tetragonal Ac₉BaGe₂Se₈ in P4/nmm was studied in r2SCAN meta-GGA, where its cell volume per atom equals 32.8 Å^3/atom.
rhombohedral N₃Pb₂S₂Sc₆(0001) in R3̄m was studied in r2SCAN meta-GGA, where its work function equals 4.73 eV.
monoclinic Pd₄TiZn₃ in P2₁/m was studied in r2SCAN meta-GGA, where its ρ equals 9.73 g cm⁻³, its formation energy ΔEcp relative to the most competing phases equals 21 meV atom⁻¹, its cohesive energy of the solid equals 3.78 eV per atom and its density of states at the Fermi energy equals 0.38 per eV per atom.
Within HSE06 hybrid DFT, UFe2SiC in Cmcm is found to have a computed Eg of 0.00 eV.
Within DFT (PBEsol), tetragonal As₄CrMo₄ in I4/m is found to have a ρ of 8.45 g cm⁻³, a formation energy ΔEcp relative to the most competing phases of 16 meV atom⁻¹ and a density of states at the Fermi energy of 0.71 per eV per atom.
tetragonal AgHg₂InS₄(101) in I4̄2m was studied in r2SCAN meta-GGA, where its specific surface energy equals 0.29 J m⁻².
rhombohedral Cs₂InPt₂(0001) in R3̄m was studied in r²SCAN+rVV10, where its work function equals 2.01 eV.
Within r²SCAN+rVV10, monoclinic Pb₆S₅ in C2/m is found to have a cell volume per atom of 27.2 Å^3/atom.
1T-Se₂Zr in P3̄m1 was studied in optB86b-vdW, where its enthalpy of formation equals -1.37 eV per atom.
monoclinic AgCuNa₂PdPt(010) in P2₁/m was studied in RPBE (remark: relaxed again to a volume 8% larger than its try's), where its adsorption energy of atomic hydrogen at the GGA-RPBE level equals -0.44 eV, its ΔE_OH* (RPBE) equals -0.05 eV and its relative adsorption energy Ead(H) − Ead(OH) at the RPBE level equals -0.39 eV.
cubic Be₃Po₄Zn(110) in P4̄3m was studied in r2SCAN meta-GGA, where its specific surface energy equals 0.30 J m⁻².
monoclinic CdGe₂Li₄Se₅Te₂ in Cc was studied in r²SCAN+rVV10, where its cell volume per atom equals 25.9 Å^3/atom.
Within r2SCAN meta-GGA, orthorhombic Ge₃Rh₅(041) in Pbam is found to have a work function of 4.81 eV.
Zr20Co6As21 in P-3m1 was studied in r2SCAN meta-GGA (remark: the magnetic order is undecided), where its largest atomic magnetic moment equals 0.68 μ_B, its volume magnetization μ0M equals 0.02 T, its Fermi-level spin polarization magnitude equals 5 % and its energy of the lowest non-ferromagnetic order relative to the ferromagnetic state equals 0.0 meV per magnetic atom.
monoclinic F₃Nb₂S₄Si in Cm was studied in vdW-DF3-opt2, where its net magnetic moment μ equals 0.00 μB per atom.
monoclinic Ge₂Na₂O₅ in P2₁/c was studied in HSEsol, where its computed Eg (direct) equals 4.99 eV, its computed Eg (with SOC) equals 4.99 eV and its ρ equals 3.58 g cm⁻³.
Sr5H2Si2O8 in P21/c was studied in HSE06 hybrid DFT, where its net magnetic moment μ equals 0.00 μB per atom.
Within the study of adsorption in the RPA (on RPBE's orbitals and structures), the (130) surface of ZrIrZn in Cmcm is found to have an energy of on-top CO relative to the most favourable alternative site in the random-phase approximation of 0.01 eV and a random-phase approximation (RPA) energy of atop-bound H minus that at its lowest-energy alternative site of 0.13 eV.
trigonal Ag₇Au₂ in P3̄1m was studied in r2SCAN meta-GGA, where its ρ equals 12.24 g cm⁻³, its formation energy ΔEcp relative to the most competing phases equals 14 meV atom⁻¹, its cohesive energy of the solid equals 3.03 eV per atom and its density of states at the Fermi energy equals 0.26 per eV per atom.
monoclinic CuIn₁₂Sr₁₉ in Pm was studied in r2SCAN meta-GGA (remark: the magnetic order is undecided), where its largest atomic magnetic moment equals 0.24 μ_B, its volume magnetization μ0M equals 0.00 T, its Fermi-level spin polarization magnitude equals 39 % and its energy of the lowest non-ferromagnetic order relative to the ferromagnetic state equals 3 meV per magnetic atom.
Within r2SCAN meta-GGA, the (110) surface of Tl4TiO4 in I-4 is found to have an ionization potential of 5.10 eV.
orthorhombic CsLaTe₂ in Cmcm was studied in r²SCAN+rVV10, where its ρ equals 5.23 g cm⁻³ and its cohesive energy of the solid equals 4.23 eV per atom.
Within HSE06 hybrid DFT, rhombohedral CuK₃Te₂ in R3̄c is found to have an enthalpy of formation of -0.93 eV per atom.
Within r2SCAN meta-GGA, thiospinel CuTi2S4 in Fd-3m is found to have a largest atomic magnetic moment of 0.31 μ_B, a volume magnetization μ0M of 0.07 T, a Fermi-level spin polarization magnitude of 55 % and an energy of the lowest non-ferromagnetic order relative to the ferromagnetic state of 7 meV per magnetic atom.